Relaxed structures from a DFT study of these cases:
- HfCl4 adsorbed on a full inhibitor layer of FC6H4NH2 (bound by FC6H4NH2 → C6H5NF* + ½ H2; 2.7 per nm²) on bare W(110)
- the reaction [C6H5FN]* + HfCl4 → Cl* + [C6H5FN]HfCl3* at a full inhibitor layer of FC6H4NH2 (bound by FC6H4NH2 → C6H5NF* + ½ H2; 2.7 per nm²) on bare W(110)
- the reaction HfCl4 → HfCl3* + Cl* at a full inhibitor layer of FC6H4NH2 (bound by FC6H4NH2 → C6H5NF* + ½ H2; 2.7 per nm²) on bare W(110)
- HfCl4 adsorbed on a full inhibitor layer of FC6H4NH2 (bound by FC6H4NH2 → C6H5NF* + ½ H2; 2.7 per nm²), less one molecule per cell, on bare W(110)
- the reaction HfCl4 → HfCl3* + Cl* at a full inhibitor layer of FC6H4NH2 (bound by FC6H4NH2 → C6H5NF* + ½ H2; 2.7 per nm²), less one molecule per cell, on bare W(110)

They can include metastable forms and reference structures, such as a clean host or a free molecule. Learned potentials proposed many of the starting structures, and made any amorphous part.

A slab (C18Cl4F3H15HfN3W84), relaxed in r2SCAN+rVV10 with the first 42 atoms held:
128
Lattice="12.9382 0 0 -5.9863 11.47 0 0 0 27.5" pbc="T T F"
W 3.862 0.273 6
W 11.586 0.819 6
W 6.373 1.365 6
W 1.159 1.912 6
W 8.883 2.458 6
W 3.669 3.004 6
W -1.545 3.55 6
W 6.179 4.096 6
W 0.965 4.643 6
W 8.69 5.189 6
W 3.476 5.735 6
W -1.738 6.281 6
W 5.986 6.827 6
W 0.772 7.374 6
W 8.497 7.92 6
W 3.283 8.466 6
W -1.931 9.012 6
W 5.793 9.558 6
W 0.579 10.104 6
W -4.635 10.651 6
W 3.09 11.197 6
W 0 0 8.235
W 7.724 0.546 8.235
W 2.51 1.092 8.235
W 10.235 1.639 8.235
W 5.021 2.185 8.235
W -0.193 2.731 8.235
W 7.531 3.277 8.235
W 2.317 3.823 8.235
W 10.042 4.37 8.235
W 4.828 4.916 8.235
W -0.386 5.462 8.235
W 7.338 6.008 8.235
W 2.124 6.554 8.235
W -3.09 7.101 8.235
W 4.635 7.647 8.235
W -0.579 8.193 8.235
W 7.145 8.739 8.235
W 1.931 9.285 8.235
W -3.283 9.832 8.235
W 4.441 10.378 8.235
W -0.772 10.924 8.235
W 3.83 0.265 10.434
W 0.791 7.366 10.45
W 3.294 8.484 10.423
W 11.587 0.806 10.481
W 6.358 1.362 10.506
W 1.14 1.9 10.497
W 8.862 2.465 10.475
W 3.654 3.006 10.456
W -1.555 3.532 10.483
W 6.171 4.108 10.451
W 0.947 4.621 10.471
W 8.687 5.194 10.486
W 3.485 5.743 10.458
W -1.736 6.27 10.501
W 6.02 6.835 10.45
W 8.523 7.91 10.467
W -1.933 9.018 10.485
W 5.799 9.559 10.463
W 0.594 10.107 10.507
W -4.648 10.641 10.464
W 3.076 11.206 10.496
W 2.496 1.098 12.62
W 4.999 2.193 12.571
W 2.369 3.829 12.606
W 4.826 4.906 12.59
W 7.331 6.053 12.6
W 2.14 6.517 12.567
W 1.977 9.276 12.647
W 10.169 1.605 12.656
W -0.3 2.736 12.744
W 7.446 3.307 12.715
W 9.99 4.414 12.73
W -0.35 5.404 12.652
W -3.025 7.171 12.727
W 4.615 7.603 12.681
W -0.439 8.156 12.682
W 7.161 8.725 12.689
W -3.252 9.79 12.677
W 4.484 10.318 12.697
W -0.883 10.981 12.716
W -5.906 11.455 12.703
W 7.741 0.54 12.856
N 1.49 10.389 14.4
N 11.33 1.982 14.51
C 10.048 2.594 14.631
C 0.175 9.825 14.583
H 11.212 0.992 14.736
C 8.968 1.572 14.739
C 6.259 7.638 14.664
C -2.488 8.709 14.693
C 4.136 8.899 14.729
C -2.246 10.202 14.66
C 7.593 2.081 14.791
Cl 2.792 2.505 14.792
C 4.799 7.603 14.786
C -1.296 7.851 14.825
C 6.258 10.118 14.792
C -0.898 10.767 14.85
C 7.398 3.498 14.924
C 9.876 4.015 14.898
C 8.48 4.416 14.851
C 0.009 8.417 14.894
C 6.971 8.874 14.877
C 4.815 10.183 14.88
N 7.035 11.276 14.939
Cl 0.135 4.379 15.049
H 6.73 6.726 15.039
H 3.128 8.836 15.116
H 8.263 5.416 15.213
H -4.973 10.945 15.194
H 6.839 1.483 15.29
H -1.461 6.887 15.294
H 0.832 7.845 15.305
H 2.047 10.422 15.254
H -2.981 10.744 15.256
H 7.903 8.855 15.414
H 9.192 0.778 15.452
H 5.241 0.079 15.589
Hf 0.39 1.837 15.636
F 6.26 3.922 15.551
H 10.529 4.513 15.605
H 4.408 10.877 15.614
F 4.285 6.699 15.699
F -3.336 8.373 15.792
Cl 1.888 0.764 17.2
Cl -1.073 2.258 17.453

A slab (C18Cl4F3H15HfN3W84), relaxed in r2SCAN+rVV10 with the first 42 atoms held:
128
Lattice="12.9382 0 0 -5.9863 11.47 0 0 0 27.5" pbc="T T F"
W 3.862 0.273 6
W 11.586 0.819 6
W 6.373 1.365 6
W 1.159 1.912 6
W 8.883 2.458 6
W 3.669 3.004 6
W -1.545 3.55 6
W 6.179 4.096 6
W 0.965 4.643 6
W 8.69 5.189 6
W 3.476 5.735 6
W -1.738 6.281 6
W 5.986 6.827 6
W 0.772 7.374 6
W 8.497 7.92 6
W 3.283 8.466 6
W -1.931 9.012 6
W 5.793 9.558 6
W 0.579 10.104 6
W -4.635 10.651 6
W 3.09 11.197 6
W 0 0 8.235
W 7.724 0.546 8.235
W 2.51 1.092 8.235
W 10.235 1.639 8.235
W 5.021 2.185 8.235
W -0.193 2.731 8.235
W 7.531 3.277 8.235
W 2.317 3.823 8.235
W 10.042 4.37 8.235
W 4.828 4.916 8.235
W -0.386 5.462 8.235
W 7.338 6.008 8.235
W 2.124 6.554 8.235
W -3.09 7.101 8.235
W 4.635 7.647 8.235
W -0.579 8.193 8.235
W 7.145 8.739 8.235
W 1.931 9.285 8.235
W -3.283 9.832 8.235
W 4.441 10.378 8.235
W -0.772 10.924 8.235
W 3.835 0.265 10.431
W 0.797 7.376 10.448
W 3.293 8.481 10.43
W 11.58 0.791 10.463
W 6.358 1.365 10.513
W 1.143 1.906 10.481
W 8.862 2.464 10.484
W 3.651 3.008 10.466
W -1.558 3.525 10.471
W 6.166 4.109 10.457
W 0.952 4.628 10.469
W 8.685 5.193 10.491
W 3.477 5.735 10.479
W -1.733 6.269 10.492
W 6.016 6.831 10.459
W 8.524 7.908 10.466
W -1.93 9.02 10.481
W 5.799 9.553 10.461
W 0.597 10.112 10.507
W -4.645 10.638 10.453
W 3.078 11.208 10.5
W 2.486 1.091 12.591
W 4.988 2.201 12.585
W 4.804 4.895 12.605
W -0.382 5.405 12.613
W 7.332 6.053 12.61
W 2.121 6.512 12.581
W 10.185 1.616 12.655
W -0.284 2.748 12.661
W 7.445 3.311 12.723
W 2.297 3.815 12.691
W -3.012 7.175 12.723
W 4.614 7.604 12.702
W -0.436 8.166 12.674
W 7.172 8.726 12.678
W 1.98 9.28 12.653
W -3.241 9.791 12.675
W 4.493 10.315 12.697
W -0.876 10.989 12.722
W -5.918 11.452 12.673
W 10.019 4.418 12.75
W 7.75 0.551 12.859
N 1.511 10.405 14.405
N 11.41 2.08 14.488
C 10.098 2.655 14.597
C 0.199 9.835 14.595
H 11.312 1.08 14.698
C 9.035 1.605 14.731
C 6.312 7.684 14.677
C -2.453 8.685 14.691
C -2.231 10.182 14.667
C 7.652 2.093 14.798
Cl 2.605 2.365 14.812
C 4.853 7.642 14.812
C -1.249 7.842 14.825
C 4.187 8.934 14.763
C 6.31 10.172 14.796
C 7.434 3.504 14.941
C 9.901 4.064 14.914
C 8.499 4.443 14.87
C 0.047 8.425 14.894
C 7.023 8.928 14.869
C 4.866 10.218 14.881
C -0.885 10.763 14.855
N -5.872 11.355 14.903
H 6.79 6.78 15.061
H -4.917 11.059 15.098
H 8.264 5.437 15.238
H 3.184 8.874 15.161
H 6.914 1.482 15.307
H -1.398 6.87 15.283
H 0.878 7.854 15.29
H 2.074 10.435 15.255
H -2.972 10.712 15.267
H 7.966 8.911 15.385
H 9.28 0.834 15.46
H 5.245 0.081 15.589
F 6.293 3.906 15.573
H 10.558 4.557 15.622
H 4.449 10.936 15.582
F 4.354 6.742 15.732
F -3.305 8.322 15.777
Hf 0.194 1.862 16.021
Cl 0.222 4.212 16.379
Cl 1.76 0.83 17.483
Cl 11.36 1.381 17.507

A slab (C18F3H15N3W84), relaxed in r2SCAN+rVV10 with the first 42 atoms held:
123
Lattice="12.9382 0 0 -5.9863 11.47 0 0 0 22.5" pbc="T T F"
W 3.862 0.273 6
W 11.586 0.819 6
W 6.373 1.365 6
W 1.159 1.912 6
W 8.883 2.458 6
W 3.669 3.004 6
W -1.545 3.55 6
W 6.179 4.096 6
W 0.965 4.643 6
W 8.69 5.189 6
W 3.476 5.735 6
W -1.738 6.281 6
W 5.986 6.827 6
W 0.772 7.374 6
W 8.497 7.92 6
W 3.283 8.466 6
W -1.931 9.012 6
W 5.793 9.558 6
W 0.579 10.104 6
W -4.635 10.651 6
W 3.09 11.197 6
W 0 0 8.235
W 7.724 0.546 8.235
W 2.51 1.092 8.235
W 10.235 1.639 8.235
W 5.021 2.185 8.235
W -0.193 2.731 8.235
W 7.531 3.277 8.235
W 2.317 3.823 8.235
W 10.042 4.37 8.235
W 4.828 4.916 8.235
W -0.386 5.462 8.235
W 7.338 6.008 8.235
W 2.124 6.554 8.235
W -3.09 7.101 8.235
W 4.635 7.647 8.235
W -0.579 8.193 8.235
W 7.145 8.739 8.235
W 1.931 9.285 8.235
W -3.283 9.832 8.235
W 4.441 10.378 8.235
W -0.772 10.924 8.235
W 3.839 0.27 10.435
W 0.794 7.38 10.444
W 3.29 8.481 10.426
W -4.649 10.628 10.444
W 11.588 0.802 10.48
W 6.365 1.365 10.513
W 1.141 1.896 10.478
W 8.865 2.463 10.489
W 3.654 3.006 10.459
W -1.556 3.521 10.479
W 6.164 4.104 10.466
W 0.955 4.622 10.466
W 8.68 5.188 10.488
W 3.481 5.739 10.473
W -1.737 6.271 10.485
W 6.015 6.826 10.454
W 8.525 7.906 10.463
W -1.927 9.025 10.482
W 5.802 9.556 10.46
W 0.597 10.119 10.512
W 3.081 11.211 10.499
W 2.496 1.117 12.568
W 4.953 2.207 12.615
W 2.275 3.811 12.635
W 4.793 4.895 12.613
W -0.389 5.415 12.599
W 7.322 6.042 12.604
W 2.112 6.519 12.578
W 1.974 9.284 12.646
W 10.206 1.607 12.677
W -0.244 2.782 12.728
W 7.45 3.291 12.736
W 10.011 4.432 12.741
W -3.026 7.178 12.711
W 4.604 7.589 12.686
W -0.444 8.174 12.671
W 7.162 8.724 12.671
W -3.252 9.79 12.67
W 4.489 10.3 12.69
W -0.906 11.013 12.743
W -5.916 11.446 12.722
W 7.754 0.561 12.862
N 11.488 2.187 14.386
N 1.52 10.402 14.404
C 10.183 2.685 14.59
C 0.208 9.832 14.591
C -2.22 10.19 14.646
C 9.133 1.618 14.749
C 6.324 7.659 14.671
C -2.457 8.692 14.684
C 7.735 2.071 14.81
C 4.866 7.593 14.799
C -1.254 7.849 14.819
C 4.171 8.864 14.765
C 6.277 10.147 14.776
N 6.923 11.372 14.843
H 11.789 1.368 14.941
C 7.481 3.483 14.947
C 9.935 4.092 14.901
C 8.53 4.439 14.897
C 0.046 8.425 14.893
C 7.012 8.915 14.863
C 4.829 10.154 14.857
C -0.875 10.763 14.862
H 6.814 6.755 15.042
H 3.164 8.787 15.153
H 2.093 10.418 15.247
H -2.989 10.737 15.194
H 7.013 1.453 15.334
H 8.278 5.426 15.271
H -1.41 6.874 15.266
H 0.878 7.846 15.277
H 7.971 8.921 15.348
H -5.101 11.281 15.274
H 9.4 0.835 15.457
H 4.402 10.904 15.512
H 5.262 0.073 15.602
F 6.345 3.853 15.616
H -2.337 4.618 15.576
F 4.381 6.662 15.703
F -3.296 8.359 15.801

A slab (C18Cl4F3H15HfN3W84), relaxed in r2SCAN+rVV10 with the first 42 atoms held:
128
Lattice="12.9382 0 0 -5.9863 11.47 0 0 0 27.5" pbc="T T F"
W 3.862 0.273 6
W 11.586 0.819 6
W 6.373 1.365 6
W 1.159 1.912 6
W 8.883 2.458 6
W 3.669 3.004 6
W -1.545 3.55 6
W 6.179 4.096 6
W 0.965 4.643 6
W 8.69 5.189 6
W 3.476 5.735 6
W -1.738 6.281 6
W 5.986 6.827 6
W 0.772 7.374 6
W 8.497 7.92 6
W 3.283 8.466 6
W -1.931 9.012 6
W 5.793 9.558 6
W 0.579 10.104 6
W -4.635 10.651 6
W 3.09 11.197 6
W 0 0 8.235
W 7.724 0.546 8.235
W 2.51 1.092 8.235
W 10.235 1.639 8.235
W 5.021 2.185 8.235
W -0.193 2.731 8.235
W 7.531 3.277 8.235
W 2.317 3.823 8.235
W 10.042 4.37 8.235
W 4.828 4.916 8.235
W -0.386 5.462 8.235
W 7.338 6.008 8.235
W 2.124 6.554 8.235
W -3.09 7.101 8.235
W 4.635 7.647 8.235
W -0.579 8.193 8.235
W 7.145 8.739 8.235
W 1.931 9.285 8.235
W -3.283 9.832 8.235
W 4.441 10.378 8.235
W -0.772 10.924 8.235
W 3.828 0.282 10.423
W 3.287 8.454 10.448
W -1.925 9.031 10.445
W 11.579 0.818 10.497
W 6.38 1.363 10.477
W 1.142 1.902 10.491
W 8.875 2.461 10.478
W 3.669 3.008 10.464
W -1.562 3.528 10.471
W 6.175 4.099 10.459
W 0.955 4.641 10.48
W 8.676 5.189 10.459
W 3.486 5.735 10.489
W -1.74 6.293 10.475
W 6.014 6.825 10.456
W 0.784 7.373 10.451
W 8.525 7.932 10.457
W 5.799 9.57 10.472
W 0.591 10.08 10.467
W -4.646 10.65 10.46
W 3.083 11.201 10.499
W 2.487 1.054 12.602
W 5.014 2.236 12.628
W 4.873 4.947 12.635
W -0.409 5.509 12.591
W 7.352 6.023 12.605
W -3.011 7.135 12.616
W 1.931 9.248 12.615
W -0.84 11.062 12.592
W 7.769 0.473 12.734
W 10.172 1.596 12.744
W 7.545 3.27 12.703
W 2.324 3.769 12.667
W 10.037 4.43 12.718
W 2.07 6.531 12.742
W 4.61 7.569 12.694
W 7.189 8.734 12.663
W -3.289 9.835 12.73
W 4.492 10.299 12.734
W 0 0.023 12.786
W -0.214 2.788 12.766
W -0.588 8.264 12.758
N 1.448 10.317 14.357
Cl 4.098 3.646 14.548
C 0.047 10.027 14.549
C 6.434 7.658 14.595
C -2.203 11.029 14.563
C 8.697 1.708 14.716
C -0.764 11.232 14.721
C 7.904 2.941 14.819
C 10.826 2.973 14.793
C 8.653 4.179 14.782
C 4.993 7.527 14.809
C -1.896 8.544 14.784
C 4.234 8.765 14.8
C 7.063 8.931 14.84
C -2.789 9.716 14.837
C 6.276 10.147 14.803
H 3.177 0.397 14.949
C 10.133 1.736 14.918
N -0.709 2.893 14.918
C 10.107 4.233 14.876
C -0.457 8.702 14.896
C 4.828 10.082 14.896
N 6.892 11.391 14.891
H 6.969 6.772 14.964
H 8.187 0.862 15.171
Hf 0.858 4.323 15.233
H 8.131 5.034 15.199
Cl 2.074 6.498 15.238
H 3.233 8.664 15.194
H 2 10.304 15.214
H 5.607 0.595 15.303
H -0.473 1.961 15.287
H -2.317 7.653 15.258
H -5.129 11.301 15.322
H 10.665 0.945 15.421
H 7.993 8.95 15.368
H -2.388 5.032 15.452
H 0.142 7.996 15.46
H 4.336 10.781 15.563
F 6.891 2.891 15.769
F 4.717 6.598 15.79
F -3.514 9.763 16.049
Cl 1.878 2.748 16.682
Cl -0.557 5.543 16.753
